a 5-atom Al cluster on monolayer MoSe2, unreacted with the surface by rev-vdW-DF2 (remark: the same calculation in r2SCAN+rVV10 missed its lab check) -> energy difference between heaped or upright and flat-lying structures (former minus latter) -0.09 eV